First-principles data

Compound & Symmetry & System & Method & Result \\
\hline
Sc3Cu7Zn2 & R-3m & - & hybrid DFT (HSE06) & DOS within ~0.4 eV of E$_{F}$ 0.521 states/eV per atom \\
La2Pd3ZnSn4 & C222 & - & rev-vdW-DF2 & DOS within ~0.4 eV of E$_{F}$ 0.430 states/eV per atom \\
MnFePd$_{3}$Ni$_{3}$ & P4mm & substitutional Cu impurity at the Mn site (CuMn), 1 in 4 & DFT (PBEsol) & DOS within ~0.4 eV of E$_{F}$ 0.824 states/eV per atom; spin polarisation near the Fermi level -30.27 %; total spin moment m$_{s}$ of the cell 33.88 μB; maximum spin magnetic moment on a single atom 3.677 μB \\
MgY$_{3}$Pd$_{2}$CuAl$_{2}$ & Amm2 & neutral Y vacancy defect (VY) (site 2 of 2), 36-atom cell & DFT (r2SCAN) & DOS within ~0.4 eV of E$_{F}$ 0.590 states/eV per atom \\